Computed values

Within r2SCAN meta-GGA, the dilute limit of Ag doping in Hf5CN4 (space group R-3m, #166) is found to have an enthalpy of solution of Ag substituting for Hf of 2.12 eV, a heat of solution of silver on the hafnium sublattice at the solubility limit of 2.12 eV and an Ag_Hf defect relaxation volume ΔV_rel of 3.4 Å³.